Calculated properties

HSE06 run on In3GaScAlP6 [C2] finished: average distance between Al and its 4 nearest neighbours = 2.384 angstrom, average distance between Sc and its 4 nearest neighbours = 2.556 angstrom
r2SCAN run on GaAl7Sb8 [P3m1] finished: a = 4.350 angstrom, unit cell dimension c = 28.68 angstrom
mBJ run on MgZn3STe3 [Pm] finished: computed maximum bandgap in the neighbourhood of the Fermi energy = 1.778 eV, computed gap between the highest occupied and lowest unoccupied levels = 1.778 eV
HSE06 run on Ag2CuSnTe4(100) surface [I-42m], 15.3 Å film finished: computed band gap = 0.00 eV
rev-vdW-DF2 run on Zr2BrCl3I4 [P1] finished: ΔE_mix vs. C2/c ZrBr2I2 and C2/c ZrCl2I2 = 0.719 meV/atom, hole effective mass m_h* harmonically averaged over directions = 0.666 m₀
LDA run on ScAlGe [C2/m], (100) surface, 16.4 Å film finished: DOS within ~0.2 eV of E_F = 0.515 states/eV per atom
MACE-MPA-0 (machine-learned potential) run on ScCoGe [P-62m] finished: ΔE_f = -0.69 eV atom⁻¹
optB88-vdW run on Pd3AuSb8(0001) surface [R-3], 11.3 Å film (remark: doubtful: it includes the strain energy of another functional's geometry) finished: E_surf = 1.00 J/m^2
r2SCAN run on Mg3NiIn3Ge2(10-10) surface [P-62m], 12.5 Å film finished: E_surf = 0.61 J/m^2
OFR2 run on LaPd4B [P6/mmm], neutral Pd vacancy (6-fold site), 36-atom cell, from the pure elements (remark: doubtful: it includes the strain energy of another functional's geometry) finished: formation energy E_f = 1.58 eV
r2SCAN run on Hf2AlN MAX phase, V_N^0, 32-atom cell finished: average outward displacement of the defect's nearest neighbors = 0.042 angstrom, maximum change in position of a host atom = 0.044 angstrom
SevenNet-l3i5+D3(BJ) (machine-learned potential) run on MgCd2ZnS4 [R3m] (remark: without LO-TO splitting) finished: ω_max(Γ) = 375 1/cm
r²SCAN-L run on Y4BiAs2Se [P2/m], neutral Bi interstitial, 32-atom cell finished: DOS within ~0.4 eV of E_F = 0.267 states/eV per atom
PBEsol run on ScZrRuCo(110) surface [P4mm], 4.5 Å film finished: computed band gap = 0.00 eV
PBEsol run on InGa3N2As2(11-20) surface [R3m], 5.4 Å film finished: EA = 4.56 eV
r²SCAN+SOC run on CdZnSSe [Pmn21], (110) surface, 14.0 Å film finished: ionization energy = 6.03 eV
PBEsol run on TiRu6Al5(010) surface [Cmmm], 12.7 Å film finished: E_surf = 2.51 J/m^2
PBEsol+SOC run on Y2TiInN [P4/mmm] finished: DOS within ~0.4 eV of E_F = 0.694 states/eV per atom, maximum local spin moment = 0.790 μ_B, magnitude of the largest atomic orbital magnetic moment = 0.022 μ_B
PBEsol run on Sc3SiSe2(001) surface [Immm], 11.5 Å film finished: E_surf = 0.91 J/m^2
TASK run on α-germanium monosulfide, Si_S, 25% Si finished: computed gap between the highest occupied and lowest unoccupied levels = 0.000 eV
HSE06 run on Fe8Co4SiGe3 [P-43m] finished: DOS within ~0.4 eV of E_F = 0.461 states/eV per atom, spin polarization ratio near the Fermi energy = -41.83 %, maximum local spin moment = 3.126 μ_B
PET-OMat-S (machine-learned potential) run on Ag2CuAl2 [Imm2] (remark: doubtful: it relaxed to a cell whose proportions differ from the given one's by over 8%; without LO-TO splitting) finished: ω_max(Γ) = 308 1/cm
rVV10 run on YInSe3 [P3m1] finished: lowest optical phonon frequency at Γ (imaginary shown as negative) = 28.29 1/cm
PBEsol run on BaMnF4 [Cmc21], (010) surface, 15.1 Å film (remark: not the ground state) finished: ionization energy = 3.86 eV